| crystal | space group | system | method | remark | result | lab value |
|---|---|---|---|---|---|---|
| Hf3Ti2MoN6 | Pm | Cl_N center (next to 1 Hf, 2 Mo and 3 Ti), 8.33% Cl | GGA-PBEsol | - | average DOS within approximately ±0.4 eV of the Fermi level 0.341 states/eV per atom | - |
| VS2O8 | R3 | N substituting for O (site 8 of 8), 1 in 24 | r²SCAN | - | net spin magnetization integrated over the cell 2 μB; largest on-site spin moment 0.829 μB | - |
| t-ZrO2 (100) | - | 9.0 Å film | GGA-PBE | - | VBM depth below vacuum 5.1 eV | - |
| Cu2WP2Cl2 | - | Nb_W center in a sheet, 1 in 4 | GGA-PBE | doubtful: it includes the strain energy of another functional's geometry | ΔE_sub -1.1 eV | - |
| zinc blende AlN | - | O_N center, 1 in 27 | r²SCAN | - | ΔE_sub -0.5 eV | - |
| In2CTe (11-20) | R3m | 4.0 Å film | PBE+D3(BJ) | doubtful: it includes the strain energy of another functional's geometry | surface energy γ 0.6 J m-2 | - |
| Na2S (001) | Pnma | 16.6 Å film | RPBE | - | computed E_g^dir 2.002 eV | - |
| trigonal Te | P3_121 | - | rSCAN | - | computed E_g^dir 0.343 eV | band gap = 0.33 eV (0 K) |